AlInSb2 (P-4m2) by revPBE+D3(BJ) (remark: doubtful: it includes the strain energy of another functional's geometry) => AlSb–InSb mixing energy (F-43m endmembers as reference) 9.549 meV/atom